First-principles data

Au9CuIn2 (P4/mmm), neutral In vacancy, 24-atom cell, from the pure elements by PBEsol => formation enthalpy 0.89 eV
Ti2Sn2SSe7 (P3m1), neutral Se interstitial, 36-atom cell, from the pure elements by optB86b-vdW (remark: doubtful: it includes the strain energy of another functional's geometry) => formation enthalpy 1.12 eV
Ni3Ag3Sn2 intermetallic (Pmm2), neutral v_Sn defect (site 2 of 2), 32-atom cell, from the pure elements by r2SCAN+rVV10 => formation enthalpy 1.81 eV
Ga3PAs2 (Pm), neutral v_As defect (site 2 of 4), 24-atom cell, from the pure elements by r2SCAN => formation enthalpy 3.43 eV
platinum gallium silicide Pt6Ga8Si (R-3), neutral v_Pt defect, 30-atom cell, from the pure elements by r2SCAN => formation enthalpy 1.98 eV
Na2LiIrCl6 (R3), neutral Na interstitial, 40-atom cell, from the pure elements by r2SCAN => formation enthalpy -0.91 eV
rhabdophane-type LaPO4, neutral O_i defect, 36-atom cell, from the pure elements by MACE-MPA-0+D3(BJ) (machine-learned potential) => formation enthalpy 1.43 eV
hafnium tungsten carbide HfW2C2 (R-3m), neutral W_Hf defect, 35-atom cell, from the pure elements by r2SCAN-L (remark: doubtful: it includes the strain energy of another functional's geometry) => formation enthalpy 2.70 eV